DFT results

formula  symmetry  theory  result
YAg₂GeSe₄  Cm  r2SCAN meta-GGA  heat of formation -0.8 eV per atom
TiPt2Cu  I4/mmm  r2SCAN meta-GGA  3d-projected electron count per Ti site in the occupied bands 2.8; occupied Ti 3d band center relative to the Fermi level -2.79 eV; 5d-projected electron count per Pt site in the occupied bands 9.0; occupied Pt 5d band center relative to the Fermi level -3.98 eV; 3d-projected electron count per Cu site in the occupied bands 9.7; occupied Cu 3d band center relative to the Fermi level -2.91 eV
LiYAuGa  F4̄3m  r2SCAN meta-GGA  Li–Ga nearest-neighbor distance 2.87 angstrom; Li–Y nearest-neighbor distance 2.87 angstrom; Y–Au nearest-neighbor distance 2.87 angstrom
GaCr₂Te₄  Fd3̄m  r2SCAN+rVV10  EFG asymmetry parameter η at the Te site 0.00
SrPt₃Rh₄O₁₂  Im3̄  r2SCAN meta-GGA  absorptive part of the interband relative permittivity at 0.5 eV 45; absorptive part of the interband relative permittivity at 0.75 eV 18; absorptive part of the interband relative permittivity at 1 eV 10; absorptive part of the interband relative permittivity at 1.25 eV 5.4; absorptive part of the interband relative permittivity at 1.5 eV 4.0; absorptive part of the interband relative permittivity at 2 eV 5.2
CsNaMgTe₂  C2/m  r2SCAN+rVV10  calculated bandgap 2.5 eV
Sr₄Au₃In  Pmm2  r2SCAN meta-GGA  mean atoms-in-molecules (AIM) basin volume for Sr 21.9 Å³; mean atoms-in-molecules (AIM) basin volume for Au 39.5 Å³; mean atoms-in-molecules (AIM) basin volume for In 41.2 Å³
MnCu8Zn2  P-1  r2SCAN meta-GGA  plasma energy ħω_p 5.43 eV; root-mean-square Fermi velocity 7.10 ×10⁵ m/s; ρλ 12.6 ×10⁻¹⁶ Ω m²; lowest plasma frequency ωp 4.29 eV; highest plasma frequency ωp in any direction 6.34 eV; resistivity scaling figure of merit ρλ for the best axis 9.70 ×10⁻¹⁶ Ω m²
Mg₅Au₂Ge  Pbam  r2SCAN meta-GGA  lightness (L*) 86; a* value 1; CIE 1976 b* coordinate 0.00; CIELAB chroma C* 1
LaYO3  P21/m  r2SCAN meta-GGA  zz component of the La electric-field-gradient tensor in its principal axis system 17.9 ×10²¹ V/m²; EFG asymmetry parameter η at the La site 0.67; magnitude of e²qQ/h at the La site 89.1 MHz; highest La NQR frequency 18.2 MHz; zz component of the Y electric-field-gradient tensor in its principal axis system -11.7 ×10²¹ V/m²; EFG asymmetry parameter η at the Y site 0.50
BaFe₂(P₂O₇)₂  P1̄  r2SCAN+U  B/G 1.27; compressional wave velocity 5.78 km/s; shear-wave speed cs 3.58 km/s; average speed of sound 3.95 km/s; θ_Debye 493 K; minimum lattice thermal conductivity κ_min 1.3 W/(m·K)
KCaPuCl6  P-31c  r2SCAN+U  calculated min. direct gap 2.03 eV; calculated band gap in the presence of spin-orbit coupling 1.89 eV
Sn2Te3  Pnma  HSE06 hybrid DFT  calculated min. direct gap 0.57 eV; calculated band gap in the presence of spin-orbit coupling 0.38 eV; calculated direct gap Eg,dir with spin-orbit coupling included 0.56 eV
Pt₃Ag₂Au  P3̄m1  r2SCAN meta-GGA  heat of formation 0.0 eV per atom
In₆Ga₅Sn  C2/m  r2SCAN meta-GGA  mean atoms-in-molecules (AIM) basin volume for In 24.3 Å³; mean atoms-in-molecules (AIM) basin volume for Ga 21.4 Å³; mean atoms-in-molecules (AIM) basin volume for Sn 29.0 Å³
KAgThCl₆  P3̄1c  r2SCAN+rVV10  energy above the ground-state hull 63 meV per atom; cohesion energy 4.10 eV per atom; density ρ 3.51 g/cm^3; formation energy per atom including spin-orbit coupling -2.067 eV per atom